## Sr2TiRuO6 (P4/mmm, No. 123), +2.4% biaxial strain parallel to (001)
DFT (LDA) results
remark: doubtful
net magnetization: 0.0 μB/atom

## VMnP2S6 (C2, No. 5)
r²SCANh results
calculated electronic band gap: 2.3 eV

## CdSiSe3 (Cm), at 1.5 GPa
rVV10 results
volume: 25 Å³ per atom

## GdHf2SiC (Cmcm, No. 63)
PBE+U results
calculated gap between occupied and unoccupied bands at the sampled k-points (may overestimate the band gap, reported as 0 below 0.1 eV): 0.00 eV

## Pt3PdGe2Si2 (Pm, No. 6), uniaxially strained by +0.8% along [100]
r²SCAN+rVV10 results
DOS near EF (about ±0.2 eV): 0.237 states/eV per atom

## CdSn5Se6 (Cmm2, No. 35)
rVV10 results
DOS near EF (about ±0.4 eV): 0.225 states/eV per atom

## hexagonal close-packed iridium, +1% biaxial strain parallel to (0001)
DFT-PBEsol results
remark: doubtful
average electron speed at the Fermi level: 5.086 10⁵ m/s
E_strain: 5.686 meV/atom

## WMoS3Se (Cm), +2.25% shear strain between [001] and [010]
PBE0@PBE results
calculated electronic band gap: 2.1 eV

## rock-salt tin(II) selenide
DFT-r2SCAN results
speed of sound (longitudinal, polycrystalline): 3.981 km/s
isotropic aggregate VS: 2.298 km/s
θD from the mean sound velocity: 252.3 K
measured: SnSe (Pnma): transverse speed of sound = 1250 m/s, or 1.25 km/s (ultrasonic pulse echo); SnSe (phase not stated): Debye temperature = 210 K (80 K); SnSe (α, Pnma): longitudinal speed of sound = 2717 m/s

## Ba3HfSn2O9 (P4/mmm), -3% biaxial strain in the (001) plane
DFT-r2SCAN results
unit-cell parameter a: 4.026 angstrom
c-axis length: 12.64 angstrom
density ρ: 7.876 g/cc
average nearest-neighbour interatomic distance: 2.198 angstrom
shortest center-to-vertex distance in the Ba coordination polyhedron: 2.847 angstrom
maximum distance from Ba to its first-shell neighbors: 2.925 angstrom

## ordered Al0.5In0.5N (R3m, No. 160)
DFT-PBEsol results
volume: 13 Å³ per atom

## AgAuRe2O8 (I-4, No. 82)
PW91 results
remark: doubtful: it includes the strain energy of another functional's geometry
formation energy per atom: -1.1 eV/atom

## SnPbGe2 (R3m, No. 160)
DFT-r2SCAN results
DOS near EF (about ±0.2 eV): 0.079 states/eV per atom

## palladium(II) selenide (P42/m, No. 84), uniaxially strained by +1% along [100]
DFT-PBEsol results
c-axis length: 6.901 angstrom
density ρ: 7.867 g/cc
average nearest-neighbour interatomic distance: 2.435 angstrom
shortest center-to-vertex distance in the Pd coordination polyhedron: 2.429 angstrom
maximum distance from Pd to its first-shell neighbors: 2.460 angstrom
average transverse strain: -0.387 %
measured: unstrained PdSe (B34, P42/m): a = 6.73, c = 6.91 Å; unstrained PdSe (P42/m): density = 7.8 g/cm³

## VSnS4 (Cmmm, No. 65)
rSCAN results
net magnetization: 0.2 μB/atom

## B2 ScAg (Pm-3m)
DFT-PBE results
unit-cell parameter a: 3.438 angstrom
density ρ: 6.243 g/cc
average nearest-neighbour interatomic distance: 2.978 angstrom
measured: a = 3.412 Å (CsCl type, 298 K)

## TaSSe (P3m1)
r²SCAN+SOC results
DOS near EF (about ±0.2 eV): 0.488 states/eV per atom
average electron speed at the Fermi level: 5.408 10⁵ m/s

## Ni2Cu3Al (Pm, No. 6)
EAM (force field) results
lowest ω_opt(Γ) (< 0 if imaginary): 42.07 1/cm

## LiCoNiF6 (P42nm, No. 102)
PBE+U results
largest single-site spin moment (m_max): 3.260 μB

## ordered In0.5Ga0.5Sb (P3m1, No. 156)
PET-OMAD-S (machine-learned potential) results
remark: without LO-TO splitting
highest-frequency Γ mode without LO–TO splitting: 196 1/cm

## La2PtZn (P4/mmm)
BLYP results
volume: 27 Å³ per atom

## H2HfWO6 (R-3, No. 148)
DFT-PBEsol results
reciprocal of the direction-averaged inverse hole effective mass: 0.740 m₀

## YSc2Al2N5 (I4mm)
DFT (LDA) results
volume: 11 Å³ per atom

## CsRbIn2BrCl5 (Imm2)
DFT-PBEsol results
formation energy per atom: -1.5 eV/atom

## ordered W0.5Mo0.5N (P3m1, No. 156), +1% biaxial strain parallel to (0001)
DFT (LDA) results
volume: 10 Å³ per atom

## selenium (P3121, No. 152), -0.75% biaxial strain parallel to (0001)
SCAN results
reciprocal of the direction-averaged inverse hole effective mass: 0.241 m₀
measured: unstrained Se (trigonal, P3121): hole mass = 1.4 m_e (density-of-states)

## lonsdaleite (carbon), +2% biaxial strain parallel to (0001)
HSE06@PBE results
calculated minimum direct energy gap: 5.951 eV
measured: unstrained C (diamond, Fd-3m): smallest direct gap = 7.02 eV (single crystal, 295 K, reflectance)

## GeTeO4 (Cmmm), at 20 GPa
DFT-PBEsol results
unit-cell parameter a: 6.582 angstrom
b lattice parameter: 6.565 angstrom
c-axis length: 3.021 angstrom
density ρ: 6.721 g/cc
average nearest-neighbour interatomic distance: 1.908 angstrom
maximum distance from Ge to its first-shell neighbors: 1.920 angstrom

## HgBeS2 (P3m1, No. 156)
DFT-PBEsol results
C13: 50.14 GPa
C33: 182.9 GPa
C44: 28.53 GPa

## Ta3Si5 (P4/mmm, No. 123)
PW91 results
DOS near EF (about ±0.2 eV): 0.770 states/eV per atom

## PbRu2SnO6 (P4/mmm, No. 123)
MACE-MPA-0 (machine-learned potential) results
formation energy per atom: -1.0 eV/atom

## BiSbSe2Te, sheet
WC results
electron affinity χ: 4.9 eV